Simulation summary

* IrBiTe (P21/c, #14): r2SCAN+rVV10 plasma frequency 1.65 eV, rms Fermi velocity 4.39 ×10⁵ m/s, resistivity times mean free path 84.7 ×10⁻¹⁶ Ω m², lowest plasma frequency 1.42 eV, highest plasma frequency 1.87 eV, resistivity times mean free path along best axis 67.3 ×10⁻¹⁶ Ω m²